DFT results

At the PBEsol on HSE06 geometries level, the Ge_{Si}-Hᵢ associate in α-quartz SiO₂ (charge 0, spin 1/2, about C1 symmetry, nucleus: H with 1 O at 0.97 Å, part of the defect, 2.79 Å from the atom with the most spin) (remark: this charge is never the stable one) shows an isotropic hyperfine constant a of the ¹H nucleus of 0.28 MHz, a T(¹H) (A∥ = A_iso + 2T) of 1.58 MHz and a spin-up minus spin-down electron count in the atom's Voronoi cell of 0.003 electrons.
According to r²SCAN+rVV10, the reaction O-H* + HfI4 → O-HfI3* + HI at a full inhibitor layer of acetylacetone (enol) (bound by Hacac + OH* → C5H7O2* + H2O; 3.3 per nm²), less one molecule per cell, on amorphous HfO2 with 6.7 OH per nm² (1.19 nm² cell) (remark: an unconfirmed saddle; one patch of a glass that a learned potential made) has a H–I distance between the reacting atoms in the transition state of 1.68 Å, a Hf–O distance between the reacting atoms in the transition state of 1.90 Å, an O–H distance between the reacting atoms in the transition state of 1.80 Å and a Hf–I distance between the reacting atoms in the transition state of 3.28 Å.
At the HSE06 on r²SCAN geometries level, an O atom (bonded to 1 In, 1 Ga and 1 Zn; 3.10 Å from the defect) at interstitial H (charge -1; as H on metal; nearest metals Ga at 1.6 Å, In at 2.0 Å, Ga at 2.9 Å, Ga at 3.1 Å and Ga at 3.1 Å) in reduced-density amorphous InGaZnO₄ (ρ = 5.24 g cm⁻³) (remark: such values missed their lab check; a learned potential made the glass; usually not the lowest form at this charge) shows a ¹⁷O NMR quadrupolar coupling parameter C_Q of 5.38 MHz.
According to RPBE ΔSCF on r²SCAN+rVV10 geometries, a C atom (bonded to 2 H, C and Ru) of intact adsorbed RuCpEt(CO)2 on uncovered (0001) face of ruthenium (coverage 0.99 × 10¹⁴ cm⁻²) (remark: not checked against measurements; at best metastable, as a reacted form is lower) has a core-level C 1s binding-energy shift (relative to C bonded to 2 H, C and Ru in gaseous RuCpEt(CO)2, after adding the adsorbate-free surface's work function) of -1.01 eV.
According to HSE06 hybrid DFT, Pd on Si's site in diamond cubic Si in Fd-3m (net spin 0 μB at charge 0 and 1 μB at charge -1) (remark: the spin is unsure; such values missed their lab check) has a structural relaxation energy of the q = 0 state from the atomic positions of the q = -1 state of 0.15 eV, a Huang–Rhys factor S for relaxation in charge state 0 from the geometry of charge state -1 of 8.9, an effective phonon energy at charge 0, 0/-1 configuration coordinate of 17 meV, a structural relaxation energy of the q = -1 state from the atomic positions of the q = 0 state of 0.15 eV, a Huang–Rhys factor S for relaxation in charge state -1 from the geometry of charge state 0 of 13 and an effective phonon energy at charge -1, 0/-1 configuration coordinate of 12 meV.
At the r2SCAN meta-GGA level, a junction of two bcc Mo(110) electrodes separated by C at 3.6 atoms per nm² (layers listed bottom to top, close-packed directions aligned) (remark: an idealized interface) shows an areal Bader charge density of the C of -5.5 e/nm².
According to ωB97M-V//ωB97X-D3(BJ), the gas-phase dissociation (CF3CO)2O⁺ → CF3C(O)OC(O)CF2 + F⁺ (parent molecule: trifluoroacetic anhydride) (remark: not checked against measurements) has an energy of dissociation at 0 K of 11.13 eV.
According to rev-vdW-DF2, the band of the umbrella of CH3 bonded to Si (3 modes per cell) at the reacting site after the step SiMe3(NMe2) → SiMe3* + NMe2* on clean (0001) face of α-phase Al₂O₃ (cell covering 1.4 square nanometres) (remark: such values missed their lab check in r2SCAN+rVV10; the product may have lower forms) has an intensity-weighted centroid of the harmonic frequencies of 1223 cm^-1.